When the (112̄0) surface plane of Al₃Co in P3̄m1 (8.4 Å film) is calculated with HSE06 hybrid DFT, the calculated band gap is 0.0 eV. We ran MACE-MPA-0 (machine-learned potential) on AuNi₂Pt₃ in P4/mmm and found that its elastic constant C44 is 66.93 GPa, its Poisson's ratio (Hill average) is 0.368, its longitudinal speed of sound in a polycrystal is 4.099 km/s, its transverse speed of sound in a polycrystal is 1.875 km/s and its elastic Debye temperature is 257.6 K. When neutral zinc on the magnesium site (Zn_Mg) (4-fold site) in ordered Mg₁.₅Zn₀.₅SnO₄ in Imm2 (28-atom cell, from the pure elements) is calculated with DFT-LDA (remark: doubtful: it includes the strain energy of another functional's geometry), the defect formation energy is 2.4 eV. We ran DFT-LDA on S substituting for As in KZnAs in P-6m2 (1 in 12) and found that its calculated widest gap near the Fermi level is 0.238 eV and its calculated gap between filled and empty levels is 0.000 eV. We ran r2SCAN meta-GGA on neutral lithium in an interstitial position (Liᵢ) in AsFrO₆Te in P312 (27-atom cell, from the pure elements) (remark: doubtful: the cell's symmetry or starting geometry may have kept it from a lower structure) and found that its defect formation energy is 1.1 eV. We ran r2SCAN meta-GGA on an iron-for-platinum substitution (Fe_Pt) in Al₃AuPt₂Zr₃ in P31m (1 in 6) and found that its density of states within about 0.4 eV of the Fermi level is 0.426 states/eV per atom. When the (001) surface plane of monoclinic LaO₄Ta (7.6 Å film) is calculated with HSE06 hybrid DFT, the calculated band gap is 5.6 eV. We ran r²SCAN+rVV10 on the (100) surface plane of Cu₂MgMnS₄ in I4̄2m (5.3 Å film) (remark: doubtful: it includes the strain energy of another functional's geometry) and found that its surface energy is 1.2 J/m². We ran DFT (PBEsol) on AgSTl in Pnma and found that its volume is 23 Å³ per atom. We ran BEEF-vdW on Bi₆GeO₃S₅ in Cm (close pair) (remark: doubtful: it includes the strain energy of another functional's geometry) and found that its interaction energy of the pair (negative for attraction) is -1.363 eV. When the (110) surface plane of Ag₂CuMg in Fm3̄m (11.1 Å film) is calculated with SOGGA (remark: doubtful: it includes the strain energy of another functional's geometry), the surface energy is 1.2 J/m². When a barium-for-calcium substitution (Ba_Ca) in ordered Sr₀.₇₅Ca₀.₂₅O in Cmmm (1 in 4) is calculated with DSH, the calculated widest gap near the Fermi level is 6.229 eV and the calculated gap between filled and empty levels is 6.229 eV. We ran r2SCAN meta-GGA on the (101̄0) surface plane of HfN in P6₃/mmc (10.8 Å film) and found that its work function is 3.9 eV. In the lab, HfN (Fm-3m) shows a work function of 3.7 eV. When K2Ir2Te3Se in Cm is calculated with PBEsol0, the calculated band gap is 2.1 eV. When Na substituting for Pt (site 3 of 3) in Pt3Al in P4/mbm (1 in 24) is calculated with PET-OMAD-S (machine-learned potential) (remark: doubtful: a label or description may not fit the structure that was computed), the substitution energy is 1.2 eV. We ran rev-vdW-DF2 on NbRu₆Ta₂Ti₃ in I4/mmm and found that its density of states within about 0.4 eV of the Fermi level is 1.127 states/eV per atom.